Calculated properties

Calculations on monoclinic CuGa2S3Br (space group Cm) with PBEsol yield a B0 of 46 GPa.
With LDA, we obtain for orthorhombic Sc3AlSi2 (space group Immm) a B0 of 102 GPa.
With MACE-MPA-0 (machine-learned potential), we obtain for ScGa2AlN4 (space group P-4m2) a B0 of 150 GPa.
With PBEsol, we obtain for ScGaAu2O6 (space group P2/m) a B0 of 160 GPa.
Calculations on tetragonal Ru3Ni2Al5 (space group P4/mmm) with MACE-MPA-0 (machine-learned potential) yield a B0 of 182 GPa.
Calculations on orthorhombic Ga4AlP4Sb (space group Imm2) with MACE-MPA-0 (machine-learned potential) yield a B0 of 74 GPa.
Calculations on hexagonal Zr3Cu3SiGe2 (space group P-62m) with PET-OMat-S (machine-learned potential) yield a B0 of 127 GPa.
Calculations on orthorhombic ZrRhPdAu (space group Pmmm) with HSE06 yield a B0 of 197 GPa.
Calculations on trigonal InGa4AlN6 (space group P3m1) with PET-OMAD-S (machine-learned potential) yield a B0 of 170 GPa.
With PBEsol, we obtain for orthorhombic Hf3AgAu2Zn6 (space group Immm) a B0 of 133 GPa.
With PBEsol, we obtain for trigonal AgNi2InSb (space group P3m1) a B0 of 122 GPa.
With r2SCAN, we obtain for Sc2Au3Ag (space group P4mm) a B0 of 122 GPa.
With PBEsol, we obtain for CdHgZnSe3 (space group P3m1) a B0 of 55 GPa.
With PET-OMat-S (machine-learned potential), we obtain for hexagonal Ti3Cu3SiGe2 (space group P-62m) a B0 of 132 GPa.
With PBEsol, we obtain for tetragonal Ba2ScAgO4 (space group P4/mmm) a B0 of 92 GPa.
Calculations on rhombohedral Sc2SnC (space group R-3m) with SevenNet-0 (machine-learned potential) yield a B0 of 86 GPa.